transition-state theory on rev-vdW-DF2//r2SCAN+rVV10 gives tris(methylcyclopentadienyl)yttrium adsorbed on a full inhibitor layer of aniline (bound by aniline → C6H6N* + ½ H2; 4.5 per nm²), less one molecule per cell, on bare TiN(100) (1.78 nm² cell, gas at 10 Pa) (remark: not checked against measurements; with estimated vibrations) a log10(θ) at adsorption-desorption equilibrium for the intact molecule, 250 °C, reactions ignored of -8.8.
r2SCAN+rVV10 gives MoO2Cl2 adsorbed on a full inhibitor layer of (dimethylamino)trimethylsilane (bound by SiMe3(NMe2) + H* → SiC3H9* + C2H7N; 3.1 per nm²), less one molecule per cell, on hydroxylated monoclinic HfO2(-111), with 2.3 terminal OH and 2.3 bridging OH per nm² (1.31 nm² cell) (remark: the reference layer relaxed to a lower form) a shortest O–Hf distance between the molecule and the surface (O in the molecule, Hf in the surface) of 2.24 Å, a shortest Cl–Hf distance between the molecule and the surface (Cl in the molecule, Hf in the surface) of 2.57 Å, a shortest Mo–O distance between the molecule and the surface (Mo in the molecule, O in the surface) of 1.98 Å, an elevation of the precursor's Mo above the highest non-hydrogen atom of the undisturbed layer of -2.0 Å and a Q_Bader(adsorbate) of -0.24 e.
transition-state theory on ωB97M-V//r2SCAN+rVV10 predicts that (cyclopentadienyl)tris(dimethylamido)hafnium adsorbed on a full inhibitor layer of CF3COOH (bound by CF3COOH + OH* → C2O2F3* + H2O; 3.4 per nm²), less one molecule per cell, on amorphous SiO2 surface bearing 4.1 OH groups per nm² (lateral cell area: 1.45 nm²) (remark: not checked against measurements; one patch of a glass that a learned potential made; the slab has a lower form; with estimated vibrations) has an Arrhenius activation energy Ea,des for desorption of the intact molecule, T = 250 °C of 0.78 eV, a log10 of the molecular desorption rate constant in s⁻¹ at 150 °C of 9.8, a log10 of the molecular desorption rate constant in s⁻¹ at 250 °C of 11.6 and a log10 of the molecular desorption rate constant in s⁻¹ at 350 °C of 12.8.